Ga2SiTe [I-42d, #122]; r2SCANh; calculated smallest direct gap 1.65 eV; calculated energy gap including spin-orbit interaction 1.36 eV; volumetric mass density 4.78 g/cc; decomposition energy (negative if stable) 22 meV per atom